- tetragonal RhCr₈ [I4/mmm]: r2SCAN per-atom electron population of the occupied Cr(3d) states 5.0, chromium 3d band centre (filled states only, Fermi level at zero) -2.44 eV, per-atom electron population of the occupied Rh(4d) states 8.3, rhodium 4d band centre (filled states only, Fermi level at zero) -3.15 eV
- monoclinic Np₂InTl₃S₆ [C2/m]: r2SCAN+rVV10 density of states at the Fermi energy 0.027 per eV per atom
- Rb3LiSi4 [Pnma]: r2SCAN hole effective mass along the b axis 0.73 mₑ, hole effective mass along [001] 2.4 mₑ, mh* (∥ a) 9.1 mₑ
- monoclinic SmPrK₂S₄ [P2/m]: r2SCAN+rVV10 shifted to the HSE06 gap (remark: 4f levels left out) optical absorption edge at 1 μm⁻¹ (direct transitions only) 3.58 eV, calculated onset energy in excess of the band gap Eg 0.47 eV, optical absorption edge at 10 μm⁻¹ (direct transitions only) 3.71 eV, optical absorption coefficient for vertical transitions at a wavelength of 589 nm 0.00 per μm, limiting efficiency of a 0.5-micrometre-thick solar cell based on the direct absorption spectrum 0.9 %
- tetragonal In₄CsBr₅ [I4/mmm]: r2SCAN+SOC Eg (r2SCAN+SOC) 1.84 eV
- rhombohedral AgRb₃S₂ [R3̄c]: r2SCAN+rVV10 DOS effective mass md* of the conduction band 0.46 mₑ, 300 K effective density of conduction-band states NC 7.7e+18 cm^-3, energy offset of the second conduction band from the first 1.12 eV, mh 11 mₑ, density of states effective mass of holes 13 mₑ, effective DOS Nv (T = 300 K) 1.1e+21 cm^-3
- cubic Zn₂AuZr [F4̄3m]: r2SCAN DOS at the Fermi level (SOC included) 0.32 per eV per atom
- monoclinic Pd₃GdBa₄O₁₂ [C2/m]: r2SCAN minimum Pd–O interatomic distance 1.95 Å, minimum Gd–O interatomic distance 2.22 Å, minimum Ba–O interatomic distance 2.77 Å
- trigonal NdSiBO₅ [P3₁]: r2SCAN formation energy -3.2 eV/atom
- monoclinic VU₂Rb₂Se₆ [C2/m]: r2SCAN+rVV10 electric field gradient (EFG) Vzz at rubidium nuclei -5.47 ×10²¹ V/m², Rb quadrupolar asymmetry parameter ηQ 0.10, unsigned quadrupole coupling constant (QCC) of Rb 17.7 MHz, highest Rb NQR frequency 8.84 MHz, electric field gradient (EFG) Vzz at vanadium nuclei -2.09 ×10²¹ V/m², V quadrupolar asymmetry parameter ηQ 0.26
- TlCeP2Se6 [P21/c]: r2SCAN+rVV10 shifted to the HSE06 gap calculated onset energy in excess of the band gap Eg 0.67 eV, optical absorption edge at 10 μm⁻¹ (direct transitions only) 3.97 eV, optical absorption coefficient for vertical transitions at a wavelength of 589 nm 0.00 per μm, limiting efficiency of a 0.5-micrometre-thick solar cell based on the direct absorption spectrum 3.4 %
- hexagonal AgYO₂ [P6₃/mmc]: r2SCAN electric field gradient (EFG) Vzz at silver nuclei -20.8 ×10²¹ V/m², Ag quadrupolar asymmetry parameter ηQ 0.00, electric field gradient (EFG) Vzz at yttrium nuclei 11.5 ×10²¹ V/m², Y quadrupolar asymmetry parameter ηQ 0.00, electric field gradient (EFG) Vzz at oxygen nuclei 6.18 ×10²¹ V/m², O quadrupolar asymmetry parameter ηQ 0.00
- Mn2HfSe4 [P4122]: r2SCAN+SOC m_orb(Hf) for M ∥ c -0.003 μ_B, Hf orbital moment for magnetization along the a axis -0.003 μ_B
- GdMoO4F [P21/c]: r2SCAN stiffness coefficient c46 4.2 GPa
- monoclinic Rh₄Ge₃P [Pm]: r2SCAN rigidity modulus 82.1 GPa, E-modulus 214 GPa, Poisson ratio 0.30, mass per unit volume 9.27 g/cm3, K 178 GPa, universal anisotropy factor AU 0.38
- HfF4 [I41/amd]: r2SCAN minimum Hf–F interatomic distance 2.05 Å